Q: What does HSE12 give for Sn substituting for Si in MgScAu2Si2 (space group Amm2) (1 in 8)?
A: The density of states within about 0.4 eV of the Fermi level is 0.233 states/eV per atom.